Calculated properties

## cubic perovskite CdCsF3, Ag substituting for Cd (Ag(Cd)), 1/7 substitution
PBEsol results
total magnetic moment per cell: 1 μB
highest spin magnetic moment among all atomic sites: 0.488 μB

## H4PF (P6_3mc), neutral H vacancy (V(H)) (next to 1 P), 36 atoms per supercell
PBE+D3 results
total magnetic moment per cell: 1 μB
highest spin magnetic moment among all atomic sites: 0.422 μB

## PtSnS2Se2 (P3m1), Cl substituting for S (Cl(S)) (site 2 of 2), 1/8 substitution
HSEsol results
remark: doubtful
total magnetic moment per cell: 0.500 μB
highest spin magnetic moment among all atomic sites: 0.050 μB

## AlLuO3 (R32), P substituting for O (P(O)) (next to 2 Al and 2 Lu), x_P = 4.17%
LDA results
total magnetic moment per cell: 0.999 μB
highest spin magnetic moment among all atomic sites: 0.251 μB

## LaCsS2 (R-3m), Cd substituting for La (Cd(La)), 1/7 substitution
PBEsol results
total magnetic moment per cell: 1 μB
highest spin magnetic moment among all atomic sites: 0.110 μB

## AlF3 (Pm-3m), neutral Li interstitial, 32-atom cell
PBE results
remark: doubtful
total magnetic moment per cell: 0.000 μB
highest spin magnetic moment among all atomic sites: 0.000 μB

## PbSi2N4 (I-42d), Ga substituting for Pb (Ga(Pb)), 1/4 substitution
PBEsol results
remark: doubtful: the moment doesn't fit the electron count, so bands are partly filled on this k-mesh
total magnetic moment per cell: 0.814 μB
highest spin magnetic moment among all atomic sites: 0.025 μB

## ScSbS3, Pb substituting for Sc (Pb(Sc)) in a sheet, x_Pb = 14.3%
PBEsol results
remark: doubtful
total magnetic moment per cell: 0.993 μB